First-principles data

formula  symmetry  theory  remark  energy of mixing from TiH2 and NbH2 in the Fm-3m structure [meV/atom]
cubic H8Nb3Ti  Pm-3m  LDA  doubtful: it includes the strain energy of another functional's geometry  -2.244